Simulation summary

PBE+U predicts that Ca6Y2Co4O15 (space group C2) has a formation energy of -2.67 eV per atom.